* CdZnSnO4 (Imma), +1.6% biaxial strain in the (010) plane: PBEsol unit-cell parameter a 6.270 angstrom, lattice parameter b 6.336 angstrom, lattice constant c 9.215 angstrom, density 6.542 g cm⁻³, nearest-neighbor distance averaged over all atoms 2.072 angstrom, distance from oxygen to the closest atom in its first coordination shell 1.980 angstrom